Task: estimate the scalar-relativistic LDA result for a two-atom system of uncharged La and Hf in free space (lowest-energy state found, zero impact parameter, as a function of c.m. collision energy) (remark: not checked against measurements; lacks spin-orbit coupling, which matters here).
Answer: minimum internuclear distance at a collision energy of 1 eV 1.918 Å, minimum internuclear distance at a collision energy of 3 eV 1.853 Å, minimum internuclear distance at a collision energy of 10 eV 1.707 Å, minimum internuclear distance at a collision energy of 30 eV 1.507 Å and minimum internuclear distance at a collision energy of 100 eV 1.241 Å

Q: What does HSE06 give for Os_Ga in GaInO4Zn (P2/m, No. 10) (ordered cations, spin moment of 2 μB in the +1 charge state and 3 μB in the 0 charge state)?
A: The E(0/+) - E_VBM is 2.80 eV and the E_CBM - E(0/+) is 0.22 eV.

Q: What does LAK on r²SCAN geometries give for a Zn atom (bonded to 4 O; 2.94 Å from the defect) at an O vacancy holding one H (charge +1; as H on metal; the missing O was bonded to 1 Ga and 2 Zn; nearest metals Ga at 1.8 Å, Zn at 2.0 Å, Zn at 2.3 Å, Zn at 2.9 Å and Zn at 3.2 Å) in amorphous InGaZnO_x (In/Ga/Zn molar ratio 5/1/3) (remark: such values missed their lab check; a learned potential made the glass)?
A: The QCC C_Q for Zn-67 is 25.2 MHz.

Task: estimate the ωB97M-V//ωB97X-D3(BJ) result for the gas-phase dissociation GaMe2(OSiH3) → GaMe2 + SiH3O (remark: not checked against measurements).
Answer: dissociation energy at 0 K 4.88 eV

Q: What does ωB97M-V//ωB97X-D3(BJ) give for gaseous TiF4(AsH3) (name: (arsine)tetrafluorotitanium)?
A: The As 4p weight in the hole orbital created by vertical ionization is 60 %, the F 2p weight in the hole orbital created by vertical ionization is 14 %, the As 4s weight in the hole orbital created by vertical ionization is 11 %, the H 1s weight in the hole orbital created by vertical ionization is 11 % and the RMS radius of the orbital vacated by vertical ionization is 1.8 Å.

Task: estimate the HISS result for self-trapped holes (a peroxide at charge +2) in amorphous In-Ga-Zn oxide (In:Ga:Zn = 1:3:6) (on atoms within a few Å of an O site at the top of the valence band, originally bonded to Zn at 1.96 Å, Zn at 1.96 Å, Zn at 2.02 Å, Zn at 2.04 Å) (remark: a learned potential made the glass; not checked against measurements, and a related check on crystals missed; a single hole may be bound too weakly; one site in one model; a lower form of another sort isn't counted).
Answer: effective electron correlation energy (U) -1.02 eV

Q: What does rev-vdW-DF2//r²SCAN+rVV10 give for the reaction Sn (adatom) + Ge (top layer) → Sn (top layer) + Ge (adatom) (an adatom's exchange into the top layer) on clean Si(001)-2×1 whose outermost atomic layer is Ge (2.36 nm² slab cell) (remark: not checked against measurements)?
A: The energy change of the reaction is 0.42 eV and the reaction energy to the product, at the best site found is 0.19 eV.

Q: What does optB88-vdW//rev-vdW-DF2 give for AlH(N(CH3)3) adsorbed on Al/Co-terminated CoAl(110) (remark: the same calculation in rev-vdW-DF2 missed its lab check)?
A: The E_f (vs. Al(s), CH4(g), NH3(g), H2(g)) is 0.06 eV.

Task: estimate the rev-vdW-DF2 result for the reaction Ni(CH3CH(CH3)NC(CH3)NC(CH3)CH3)(iPr-amd)* → Ni(iPr-amd)* + CH3CH(CH3)NC(CH3)NC(CH3)CH3* on Ni-terminated δ-Ni2Si(100) (axes b < a < c) (iPr-amd: N,N'-diisopropylacetamidinate) (remark: this method missed its lab check).
Answer: activation barrier relative to the adsorbed reactant 0.17 eV

Task: estimate the PBEsol result for Li_i in corundum (Al2O3) (in the q = +1 charge state).
Answer: minimum principal value of the onsite force-constant tensor Φ_ii of the lithium atom 5.4 eV/Å², on-site force constant of Li along the intermediate principal axis 5.4 eV/Å² and on-site force constant of Li along the stiffest direction 16.8 eV/Å²

Q: What does rev-vdW-DF2 give for scission of AlH2F* into AlH2* and F* on γ-TiAl(110) terminated by Al (remark: this method missed its lab check)?
A: The apparent activation barrier, referenced to the gas-phase reactant is -1.38 eV.

Task: estimate the HSE06 result for interstitial Mn in monoclinic HfO2 (P21/c) (remark: a lower state may be missing; this method missed its lab check on levels).
Answer: spectral width of the emission at room temperature (e⁻ capture, initial q = +3) 0.67 eV